| Formula | System | Theory | Remark | Core-level O 1s binding-energy shift (relative to its element's mean in the defect-free film) [eV] |
|---|---|---|---|---|
| amorphous InGaZnO4 (cooled at 3 K/ps) | O atom (neighbours Ga at 1.91 Å (which has 5 O), In at 2.07 Å (5 O), In at 2.12 Å (5 O); 2.42 Å from the defect) at an O vacancy (charge +2; the missing O was bonded to 3 In and 1 Zn; nearest metals In at 2.2 Å, In at 2.3 Å, In at 2.6 Å, Zn at 2.7 Å and Ga at 3.1 Å) | r²SCAN ΔSCF | not checked against measurements; a learned potential made the glass; without the cell's charged background, about 0.2 eV higher per unit of positive charge | 0.09 |